Computed values

When a Zn atom (neighbours O at 2.05, 2.11, 2.18, 2.23 and 2.26 Å; H at 1.80 Å; nearest metal Zn at 2.86 Å; 1.77 Å from the defect) at an O vacancy holding one H (charge +1; as H on metal; the missing O was bonded to 2 In and 2 Zn; nearest metals Zn at 1.8 Å, In at 2.1 Å, In at 2.5 Å, Zn at 2.6 Å and In at 3.1 Å) in amorphous In-Ga-Zn oxide (In:Ga:Zn = 3:1:2) is calculated with LAK on r2SCAN geometries (remark: such values missed their lab check; a learned potential made the glass; the sign means little, as η is near 1), the zinc-67 quadrupolar coupling C_Q is 10.1 MHz and the quadrupolar asymmetry parameter ηQ is 0.97.

We ran HSE06 on r2SCAN geometries on a Zn atom (bonded to 3 O; 3.71 Å from the defect) at an O vacancy (charge +2; the missing O was bonded to 1 In and 2 Ga; nearest metals Ga at 1.9 Å, Ga at 2.2 Å, In at 2.7 Å, Ga at 3.2 Å and Zn at 3.5 Å) in amorphous InGaZnO4 of low density (5.24 g/cm³) (remark: such values missed their lab check; a learned potential made the glass) and found that its zinc-67 quadrupolar coupling C_Q is 53.3 MHz.

When a Zn atom (bonded to 4 O; 3.14 Å from the defect) at an O vacancy (charge +2; the missing O was bonded to 2 Ga and 2 Zn; nearest metals Zn at 2.4 Å, Ga at 2.4 Å, Zn at 2.5 Å, Ga at 3.0 Å and Zn at 3.1 Å) in amorphous 1:3:6 indium-gallium-zinc oxide is calculated with LAK on r2SCAN geometries (remark: such values missed their lab check; a learned potential made the glass), the zinc-67 quadrupolar coupling C_Q is -24.1 MHz.

We ran r²SCAN on a Zn atom (bonded to 5 O; to 4 O without the defect; 3.02 Å from the defect) at an O vacancy (charge +2; the missing O was bonded to 2 In and 2 Zn; nearest metals Zn at 2.0 Å, Zn at 2.4 Å, In at 2.4 Å, In at 2.7 Å and Zn at 3.0 Å) in amorphous In-Ga-Zn oxide (In:Ga:Zn = 5:1:6) (remark: such values missed their lab check; a learned potential made the glass; the sign means little, as η is near 1) and found that its zinc-67 quadrupolar coupling C_Q is -24.8 MHz and its quadrupolar asymmetry parameter ηQ is 0.92.

When a Zn atom (bonded to 4 O at 1.93 to 2.00 Å) in amorphous 5:1:3 indium-gallium-zinc oxide (quenched, defect-free, sample ID 1) is calculated with r2SCAN with semicore states (remark: such values missed their lab check; a learned potential made the glass), the zinc-67 quadrupolar coupling C_Q is -16.3 MHz.

When a Zn atom (bonded to 4 O at 1.92 to 2.01 Å) in amorphous In-Zn oxide (In:Zn = 1:3) (defect-free, quenched sample 1) is calculated with r2SCAN with semicore states (remark: such values missed their lab check; a learned potential made the glass; the sign means little, as η is near 1), the zinc-67 quadrupolar coupling C_Q is -10.5 MHz.

When a Zn atom (bonded to 4 O; 3.41 Å from the defect) at an O vacancy holding one H (charge +1; as H on metal; the missing O was bonded to 4 Zn; nearest metals Zn at 2.0 Å, Zn at 2.1 Å, Zn at 2.2 Å, Zn at 2.6 Å and Zn at 3.6 Å) in amorphous indium-zinc oxide (1:5 In:Zn) is calculated with HSE06 on r2SCAN geometries (remark: such values missed their lab check; a learned potential made the glass; includes a lasting rearrangement of the glass; the sign means little, as η is near 1), the zinc-67 quadrupolar coupling C_Q is 16.2 MHz.

When a Zn atom (bonded to 4 O; 3.55 Å from the defect) at interstitial H (charge +1; as a hydroxyl; nearest metals Zn at 2.4 Å, In at 2.5 Å, Zn at 2.6 Å, In at 2.6 Å and In at 2.7 Å) in amorphous indium-zinc oxide (1:1 In:Zn) is calculated with LAK on r2SCAN geometries (remark: such values missed their lab check; a learned potential made the glass), the zinc-67 quadrupolar coupling C_Q is -14.8 MHz.

When a Zn atom (bonded to 4 O at 1.97 to 2.03 Å) in amorphous 2:1:2 indium-gallium-zinc oxide (quenched, defect-free, sample ID 2) is calculated with HSE06 on r2SCAN geometries (remark: such values missed their lab check; a learned potential made the glass), the zinc-67 quadrupolar coupling C_Q is 13.1 MHz.

When a Zn atom (bonded to 3 O; 2.62 Å from the defect) at interstitial H (charge -1; as a hydroxyl; nearest metals Zn at 2.6 Å, In at 2.6 Å, In at 2.7 Å, Ga at 2.8 Å and Ga at 3.1 Å) in amorphous In-Ga-Zn oxide (In:Ga:Zn = 4:2:3) is calculated with LAK on r2SCAN geometries (remark: such values missed their lab check; a learned potential made the glass; it may ionize in a larger cell; metals trap two of the electrons, and in HSE06 such forms are almost never as stable as charge +1), the zinc-67 quadrupolar coupling C_Q is 24.1 MHz.

We ran LAK on r2SCAN geometries on a Zn atom (bonded to 4 O; 2.26 Å from the defect) at an O vacancy (charge 0; the missing O was bonded to 1 In, 1 Ga and 2 Zn; nearest metals Zn at 1.6 Å, In at 1.9 Å, Zn at 2.3 Å, Ga at 2.5 Å and Zn at 3.2 Å) in amorphous 1:1:2 indium-gallium-zinc oxide (remark: such values missed their lab check; a learned potential made the glass; it may ionize in a larger cell; includes a lasting rearrangement of the glass) and found that its zinc-67 quadrupolar coupling C_Q is 26.6 MHz.

We ran LAK on r2SCAN geometries on a Zn atom (with a share of the trapped electrons; neighbours O at 1.95, 2.08 and 2.08 Å; nearest metal Ga at 2.38 Å; 2.48 Å from the defect) at interstitial H (charge -1; as a hydroxyl; nearest metals Zn at 2.4 Å, Zn at 2.5 Å, Ga at 2.5 Å, Zn at 2.8 Å and In at 3.1 Å) in amorphous 1:3:2 indium-gallium-zinc oxide (remark: such values missed their lab check; a learned potential made the glass; metals trap two of the electrons, and in HSE06 such forms are almost never as stable as charge +1; includes a lasting rearrangement of the glass) and found that its zinc-67 quadrupolar coupling C_Q is 35.9 MHz and its quadrupolar asymmetry parameter ηQ is 0.12.

We ran r²SCAN on a Zn atom (neighbours O at 2.04, 2.04, 2.06, 2.25 and 2.30 Å; nearest metal In at 3.01 Å; 2.76 Å from the defect) at interstitial H (charge +1; as a hydroxyl; nearest metals Zn at 2.4 Å, In at 2.7 Å, In at 2.7 Å, Zn at 2.8 Å and In at 2.9 Å) in amorphous In-Zn oxide (In:Zn = 2:1) (remark: such values missed their lab check; a learned potential made the glass; includes a lasting rearrangement of the glass; the sign means little, as η is near 1) and found that its zinc-67 quadrupolar coupling C_Q is 20.1 MHz and its quadrupolar asymmetry parameter ηQ is 0.93.

We ran HSE06 on r2SCAN geometries on a Zn atom (bonded to 4 O; 2.27 Å from the defect) at an O vacancy (charge +2; the missing O was bonded to 1 In, 1 Ga and 1 Zn; nearest metals Ga at 1.9 Å, In at 2.1 Å, Zn at 2.3 Å, Zn at 3.2 Å and Zn at 3.3 Å) in amorphous In-Ga-Zn oxide (In:Ga:Zn = 1:1:4) (remark: such values missed their lab check; a learned potential made the glass; includes a lasting rearrangement of the glass) and found that its zinc-67 quadrupolar coupling C_Q is 17.6 MHz.

When a Zn atom (bonded to 3 O; to 4 O without the defect; 2.32 Å from the defect) at an O vacancy holding one H (charge -1; as H on metal; the missing O was bonded to 1 Ga and 3 Zn; nearest metals Zn at 1.7 Å, Zn at 1.8 Å, Zn at 2.3 Å, Ga at 2.8 Å and In at 3.5 Å) in amorphous 1:2:1 indium-gallium-zinc oxide is calculated with r²SCAN (remark: such values missed their lab check; a learned potential made the glass; metals trap two of the electrons, and in HSE06 such forms are almost never as stable as charge +1), the zinc-67 quadrupolar coupling C_Q is -50.8 MHz and the quadrupolar asymmetry parameter ηQ is 0.87.

We ran LAK on r2SCAN geometries on a Zn atom (bonded to 5 O at 2.03 to 2.16 Å) in amorphous indium-zinc oxide (5:1 In:Zn) (quenched, defect-free, sample ID 2) (remark: such values missed their lab check; a learned potential made the glass) and found that its zinc-67 quadrupolar coupling C_Q is 22.8 MHz.

When a Zn atom (bonded to 4 O; 3.74 Å from the defect) at interstitial H (charge -1; as a hydroxyl; nearest metals Zn at 2.5 Å, Ga at 2.5 Å, In at 2.8 Å, Zn at 2.8 Å and In at 3.0 Å) in amorphous 2:2:1 indium-gallium-zinc oxide is calculated with HSE06 on r2SCAN geometries (remark: such values missed their lab check; a learned potential made the glass; metals trap two of the electrons, and in HSE06 such forms are almost never as stable as charge +1), the zinc-67 quadrupolar coupling C_Q is -17.1 MHz.

We ran r²SCAN on a Zn atom (bonded to 4 O; 2.51 Å from the defect) at interstitial H (charge +1; as a hydroxyl; nearest metals Ga at 2.4 Å, Zn at 2.5 Å, Zn at 2.6 Å, Ga at 2.8 Å and Zn at 3.1 Å) in amorphous gallium-zinc oxide (1:2 Ga:Zn) (remark: such values missed their lab check; a learned potential made the glass) and found that its zinc-67 quadrupolar coupling C_Q is -18.6 MHz and its quadrupolar asymmetry parameter ηQ is 0.20.

We ran LAK on r2SCAN geometries on a Zn atom (bonded to 5 O; to 6 O without the defect; 2.55 Å from the defect) at an O vacancy holding one H (charge -1; as H on metal; the missing O was bonded to 4 In; nearest metals Ga at 1.7 Å, In at 1.7 Å, In at 1.8 Å, In at 3.2 Å and Zn at 3.6 Å) in amorphous In-Ga-Zn oxide (In:Ga:Zn = 4:1:1) (remark: such values missed their lab check; a learned potential made the glass; it may ionize in a larger cell; metals trap two of the electrons, and in HSE06 such forms are almost never as stable as charge +1) and found that its zinc-67 quadrupolar coupling C_Q is 18.4 MHz.

When a Zn atom (bonded to 4 O; to 5 O without the defect; 2.76 Å from the defect) at an O vacancy holding one H (charge +1; as H on metal; the missing O was bonded to 4 Zn; nearest metals Zn at 1.7 Å, Zn at 2.1 Å, Zn at 2.8 Å, Zn at 3.2 Å and Zn at 3.6 Å) in amorphous gallium-zinc oxide (1:5 Ga:Zn) is calculated with HSE06 on r2SCAN geometries (remark: such values missed their lab check; a learned potential made the glass; includes a lasting rearrangement of the glass), the zinc-67 quadrupolar coupling C_Q is 21.8 MHz.